DFT results

transition-state theory on optB88-vdW//r2SCAN+rVV10 gives the reaction [C4H9S]* + Mo(NMe2)4 → NMe2* + [C4H9S]Mo(NMe2)3 (Mo(NMe2)4 = tetrakis(dimethylamido)molybdenum) at a full inhibitor layer of butanethiol (bound by BuSH → C4H9S* + ½ H2; 5.6 per nm²), less one molecule per cell, on bare TiN(100) (1.78 nm² cell, gas at 10 Pa) (remark: not checked against measurements; from a constrained structure, not a true saddle; its electronic state is in doubt; the reference layer relaxed to a lower form; with estimated vibrations) an Arrhenius activation energy at 250 °C, relative to the adsorbed state of 3.96 eV, a common logarithm of the forward reaction rate coefficient (per second, from the adsorbed state) at 250 °C of -30.2 and a base-10 logarithm of the reactive sticking coefficient, 250 °C of -40.7. HSE06 gives N occupying the oxygen site in amorphous 2:2:1 In-Ga-Zn oxide (O site originally coordinated by Ga (1.84 Å), Zn (2.02 Å) and In (2.09 Å)) (remark: a learned potential made the glass; not checked against measurements, and a related check on crystals missed; one site in one model) a (+/−) transition level above the valence band of 1.84 eV. r2SCAN+rVV10 gives the reaction Mo(C6H6)2 → Mo(C6H6)* + C6H6 on amorphous Si3N4 with surface densities of 4.3 NH2 and 4.3 NH per nm² (lateral cell area: 1.16 nm²) (remark: not checked against measurements; its edge-sharing tetrahedra may be unusually reactive; one patch of a glass that a learned potential made; the slab has a lower form) a reaction energy for desorption of the gaseous product of 0.53 eV. r2SCAN+rVV10 on rev-vdW-DF2 geometries predicts that one K atom on free-standing monolayer 1H-TaS2 with one S vacancy in the upper face (remark: this method missed its lab check; noisy, as this method makes the sheet falsely magnetic; a site away from the opening is lower) has an E_bind at the most favourable binding site, free-atom reference, positive when bound of 3.33 eV and an energy at the most stable site relative to an adatom on the pristine sheet of 0.18 eV. B2GP-PLYP-D3(BJ)//ωB97X-D3(BJ) predicts that the gas-phase dissociative ionization e⁻ + CrO2H(OiPr) → CrO2(OiPr)⁺ (rearranged) + H + 2 e⁻ (remark: not checked against measurements) has an Eth (thermochemical, 0 K) of 10.34 eV. PBE0-D3(BJ)//ωB97X-D3(BJ) predicts that I atom elimination from OsI3 upon gas-phase electron capture to leave the OsI2⁻ anion (remark: not checked against measurements) has an Eth (thermochemical, 0 K) of -0.54 eV. HSE06 (partly with r2SCAN force constants) + T-matrix and Boltzmann transport predicts that an interstitial nickel atom (Ni(i)) in α-alumina (charge state +2, 2 unpaired electrons, free-carrier scattering neglected, defect concentration 1 × 10²⁰ cm⁻³) (remark: the same calculation in r2SCAN missed its lab check on dopants that give free carriers; the defect's scattering is probably a little low; leaves out scattering by the defect's spin or reorientation) has an average phonon-defect scattering rate at 2 THz due to force-constant changes only of 0.86 ns⁻¹, an average phonon-defect scattering rate at 3 THz due to force-constant changes only of 4.4 ns⁻¹, an average phonon-defect scattering rate at 4 THz due to force-constant changes only of 15 ns⁻¹, an average phonon-defect scattering rate at 6 THz due to force-constant changes only of 100 ns⁻¹, an average phonon-defect scattering rate at 8 THz due to force-constant changes only of 170 ns⁻¹ and an average phonon-defect scattering rate at 12 THz due to force-constant changes only of 190 ns⁻¹. transition-state theory on r2SCAN+rVV10 (no better than guessing on published processes) predicts that the initial uptake of MoO2Cl2 with no inhibitor on clean Mo(110) vs. amorphous InGaZnO4 with 6.9 OH/nm² (precursor gas at 10 Pa) (remark: this method missed its lab check on sticking probabilities; first steps on ideal surfaces, not a film's selectivity; one patch of a glass that a learned potential made; the limits are for a further step that takes 1 s or no time; the slab has a lower form; this approach missed its lab check on selectivity; uptake on InGaZnO4 may be too high; uptake on Mo(110) may be too high) has a lower limit of the common logarithm of the Mo(110)-to-InGaZnO4 uptake-rate ratio at 400 °C of 0.0, a lower limit of the common logarithm of the Mo(110)-to-InGaZnO4 uptake-rate ratio at 550 °C of 0.0, an upper limit of log10 of the uptake rate on Mo(110) over that on InGaZnO4 at 400 °C of 1.7 and an upper limit of log10 of the uptake rate on Mo(110) over that on InGaZnO4 at 550 °C of 4.4.